Simulation summary

- La₂Ag₄ZnGa₃ [P4̄m2], neutral La-site vacancy, supercell of 30 atoms: BLYP density of states within about 0.4 eV of the Fermi level 0.635 states/eV per atom
- Rb2NbCl6 [Fm-3m], neutral Nb interstitial, 36-atom cell: HSE density of states within about 0.4 eV of the Fermi level 0.260 states/eV per atom
- Hf₂Ta₂AlC₃ [P6₃/mmc], Ga incorporated on the Al sublattice, x_Ga = 25%: AM05 density of states within about 0.4 eV of the Fermi level 0.262 states/eV per atom
- VTc [Pm3̄m]: LDA density of states within about 0.4 eV of the Fermi level 0.590 states/eV per atom
- ZrPd₁₄Sn [P4/mmm], neutral O interstitial, supercell of 32 atoms: MS-PBEl density of states within about 0.4 eV of the Fermi level 0.935 states/eV per atom
- Ca₂Zn₃Al [P6₃/mmc], Mg incorporated on the Zn sublattice, 1-in-18 replacement: GGA-PBEsol density of states within about 0.4 eV of the Fermi level 0.428 states/eV per atom
- Y2CoIn8 [Cmmm], Lu substituting for Y, 1 in 6: GGA-PBEsol density of states within about 0.4 eV of the Fermi level 0.407 states/eV per atom
- VCo₃Si₅ [I4̄m2], neutral vanadium on the Co site (next to 8 Si), supercell of 36 atoms: vdW-DF2 density of states within about 0.4 eV of the Fermi level 0.423 states/eV per atom
- Ti2Al3Pt3 [Pmmn]: r²SCAN density of states within about 0.4 eV of the Fermi level 0.619 states/eV per atom, shear modulus (Hill average) 71.57 GPa, Young's modulus (Hill average) 187.9 GPa, Poisson's ratio (Hill average) 0.313, longitudinal speed of sound in a polycrystal 5.033 km/s, transverse speed of sound in a polycrystal 2.627 km/s
- Fe₃Al₂Si [P6₃/mmc]: HISS density of states within about 0.4 eV of the Fermi level 0.236 states/eV per atom, spin polarisation near the Fermi level -12.47 %, largest spin moment on one atom 2.430 μB
- CoPt2 [I41/amd]: r²SCAN (remark: doubtful) density of states within about 0.4 eV of the Fermi level 0.791 states/eV per atom
- α-MoB₂, Na incorporated on the Mo sublattice, 1-in-18 replacement: LDA density of states within about 0.4 eV of the Fermi level 0.469 states/eV per atom
- TiRh₂Al₈ [Immm], Co incorporated on the Rh sublattice, 1-in-6 replacement: HSE density of states within about 0.4 eV of the Fermi level 0.263 states/eV per atom
- Ti9ZnIn2 [P4/mmm]: HISS density of states within about 0.4 eV of the Fermi level 0.796 states/eV per atom
- Mg₂LaZn₄ [I4/mmm], neutral La-site vacancy, supercell of 28 atoms: rMS-RPBEl density of states within about 0.4 eV of the Fermi level 0.338 states/eV per atom
- Ca3YAu4 [Im-3m], Na substituting for Ca, 1 in 12: r2SCAN+SOC density of states within about 0.4 eV of the Fermi level 0.549 states/eV per atom
- HfIn₂ [P4/mmm]: LDA density of states within about 0.4 eV of the Fermi level 0.703 states/eV per atom
- SrCu₇O₁₂ [Im3̄]: GGA-PBEsol density of states within about 0.4 eV of the Fermi level 0.594 states/eV per atom
- Fe5Si3 [P63/mcm], W substituting for Fe (15-fold site), 1 in 20: HISS density of states within about 0.4 eV of the Fermi level 0.185 states/eV per atom, spin polarisation near the Fermi level -18.29 %, net spin moment of the cell 40.48 μB, largest spin moment on one atom 2.731 μB
- La4Si3 [I-43d], neutral N interstitial, 28-atom cell: HSE density of states within about 0.4 eV of the Fermi level 0.367 states/eV per atom
- Ag₇Cu [P1̄]: GGA-PBEsol (remark: doubtful: the k-mesh, or the interpolation on it, may be too coarse) density of states within about 0.4 eV of the Fermi level 0.247 states/eV per atom
- W₂V₂S₇Se [P1], Sb incorporated on the vanadium sublattice (site 1 of 2), 1-in-4 replacement: SOGGA11 density of states within about 0.4 eV of the Fermi level 0.347 states/eV per atom, spin polarisation near the Fermi level -2.94 %, net spin moment of the cell 0.953 μB, largest spin moment on one atom 0.374 μB
- ZrAuIn [P6₃mc], Hf incorporated on the Zr sublattice, 1-in-12 replacement: r²SCAN density of states within about 0.4 eV of the Fermi level 0.293 states/eV per atom
- Ba₅Bi₂P [P1̄], neutral Bi-site vacancy, supercell of 32 atoms: HSE density of states within about 0.4 eV of the Fermi level 0.533 states/eV per atom